Calculated properties

- rhombohedral RbClF6 in R-3m, using the RbBrF6 cell parameters: r2SCAN minimum optical phonon frequency ω_min at the Γ point (imaginary modes negative) -30.00 cm^-1, average ε∞ 2.314, directionally averaged long-wavelength refractive index 1.521, birefringence (ne − no) 0.029